Computed values

Sn2SSe3 [P2/m], two-dimensional crystal, 2 layers
functional: GLLB-SC
calculated lowest direct bandgap: 1.737 eV

Cs3K2AuAs2 [R-3m], (11-20) slab, 8.9 Å film
functional: hybrid DFT (HSE06)
calculated lowest direct bandgap: 0.535 eV

CdZn2Se2Te [P3m1], (11-20) surface, 8.4 Å film
functional: SCAN+rVV10
calculated lowest direct bandgap: 1.906 eV

Hf3S4Se2 [P31m], two-dimensional crystal, 1 layer
functional: HSEsol
calculated lowest direct bandgap: 2.428 eV

In3Ga2P3Sb2 [Cm], (0 1 0) slab, 8.4 Å film
functional: DFT (r2SCAN)
calculated lowest direct bandgap: 1.434 eV

Hf2ZrTiSe8 [P2/m], two-dimensional crystal, 1 layer
functional: HSE06+D3
calculated lowest direct bandgap: 0.874 eV

Rb4SSe [R-3m], (11-20) surface, 8.3 Å film
functional: hybrid DFT (HSE06)
calculated lowest direct bandgap: 2.231 eV

CsSnFBr2 [P21/m], (0 1 0) slab, 8.7 Å film
functional: hybrid DFT (HSE06)
remark: doubtful: the cells may differ in a second way, such as a distortion that only some of them made, so their differences needn't come from the stated change
calculated lowest direct bandgap: 4.045 eV